Simulation summary

KMg3AlSi3O10(OH)2 in P1 | r2SCAN | electron effective mass me* (3° off the b-axis): 0.50 mₑ | electron effective mass m* along a direction tilted 3° from the reciprocal axis a*: 0.51 mₑ | effective electron mass along c*: 0.72 mₑ
palladium(II) fluoride in P2_1/c | r2SCAN | electron effective mass me* along the b direction: 4.4 mₑ | electron mass 5° off the c-axis: 5.3 mₑ | electron effective mass m* along a direction tilted 5° from the reciprocal axis a*: 36 mₑ
barium scandium selenide (BaScSe3) in C2/m | r²SCAN+rVV10 | electron mass 4° off the c-axis: 0.31 mₑ | electron effective mass me* along the b direction: 2.8 mₑ | electron effective mass m* along a direction tilted 4° from the reciprocal axis a*: 5.3 mₑ
BiSiF7 in P21 | r2SCAN | electron effective mass at 3° from the a axis: 1.1 mₑ | electron effective mass me* along the b direction: 1.2 mₑ | conduction-band effective mass at 3° from the normal to the (001) plane: 1.8 mₑ
TlSnBrF2 in P2_1/m | r²SCAN+rVV10 | effective electron mass at 6° to the [101] direction: 0.43 mₑ | electron effective mass me* along the b direction: 0.54 mₑ | effective electron mass at 16° to the [10−1] direction: 0.97 mₑ
CsHBr2 in I4/mcm | r²SCAN+rVV10 | electron effective mass in the ab plane: 0.40 mₑ | electron effective mass me* along the c direction: 0.38 mₑ
C18H15BrO3 in P21 | r²SCAN+rVV10 | me* along a: 3.0 mₑ | electron effective mass me* along the b direction: 13 mₑ
C26H34N2O4S4 in P-1 | r²SCAN+rVV10 | electron effective mass me* (16° off the b-axis): 0.93 mₑ | electron effective mass m* along a direction tilted 17° from the reciprocal axis a*: 2.8 mₑ
Na4SeS in P4/mmm | r2SCAN | electron effective mass in the ab plane: 0.30 mₑ | electron effective mass me* along the c direction: 0.29 mₑ
BaEuSiS4 in P2_1/m | r²SCAN+rVV10 | electron effective mass me* along the c direction: 0.58 mₑ | electron effective mass me* along the b direction: 0.86 mₑ | electron effective mass perpendicular to the bc plane: 1.7 mₑ
potassium tantalum oxide (K3TaO4) in Fmm2 | r2SCAN | me* along a: 0.57 mₑ | electron effective mass me* along the c direction: 0.59 mₑ | electron effective mass me* along the b direction: 0.64 mₑ
nickel gallate in Cm | r²SCAN+U | electron effective mass at 24° from the a axis: 0.28 mₑ | effective electron mass m*e (⊥ to that direction): 0.30 mₑ
sodium neptunium plutonium sulfide (Na3NpPu3S8) in R-3m | r²SCAN+rVV10 | electron effective mass in the ab plane: 2.7 mₑ
Nb3TeBr4Cl3 in P3m1 | r²SCAN+rVV10 | electron effective mass in the ab plane: 6.4 mₑ | electron effective mass me* along the c direction: 1.4 mₑ
C14H10N6 in P-1 | r²SCAN+rVV10 | effective electron mass at 16° to the [1−10] direction: 8.8 mₑ | effective electron mass at 15° to the [110] direction: 13 mₑ | conduction-band effective mass at 10° from the normal to the (001) plane: 42 mₑ
rubidium potassium holmium fluoride (Rb2KHoF6) in P2_1/c | r2SCAN | conduction-band effective mass at 8° from the normal to the (001) plane: 0.53 mₑ | effective electron mass m*e (⊥ to that direction): 0.54 mₑ